{"formula": "orthorhombic ScMoB4", "sg": "Pbam, #55", "xc": "r2SCAN+rVV10", "average volume per atom [Å³/atom]": 9.8}